Computed values

[RPBE] Ti4NiAg (P4/mmm, #123), (103) slab, slab: large: DFT-RPBE adsorption energy E_ads of H = -1.01 eV
[the study of a molecule's splitting in DFT (r²SCAN, on a path from the gas that only a learned potential relaxed)] Tc3Ni7 (C2/m, #12), (11-2) slab (remark: on (11−2)): activation barrier Ea for dissociative adsorption of H2(g) calculated with the r2SCAN functional = 0 eV
[HSE] BaTb2MgO5 (Immm) (remark: 4f levels left out): calculated Eg (direct) = 4.44 eV
[r²SCANh] Sr3Zr4V(AsO4)8 (C2, #5) (remark: the magnetic order is undecided): net magnetic moment μ = 0.06 μB/atom